## tetragonal MgNb₂O₆ [P4̄2₁m]
GGA-PBEsol results
lattice constant a: 4.716 Å
lattice constant c: 9.299 Å

## pyrite-type RuTe₂, neutral Ru vacancy (VRu), 24-atom cell, Te-rich
r²SCAN results
defect formation energy: 1.33 eV

## hexagonal Sr₃GaN₃ [P6₃/m]
PET-OMat-S (machine-learned potential) results
energy of formation: -0.68 eV/atom

## monoclinic YSc₂AlN₄ [P2/m]
GGA-PBE results
bulk modulus: 187 GPa

## rhombohedral Mg₈TeS₃Se₄ [R3̄m]
mBJ results
mean electron mass: 0.33 m_e

## GeSiCSn [P3m1], (11-20) surface, 3.7 Å film
SevenNet-l3i5 (machine-learned potential) results
surface energy: 0.81 J/m2

## rhombohedral Ge₃SnSi₂N₈ [R3̄m]
GGA-PBE results
bulk modulus: 226 GPa

## ZnWO4 [P2/c], (001) surface, 5.0 Å film
HSE results
theoretical smallest direct gap: 5.457 eV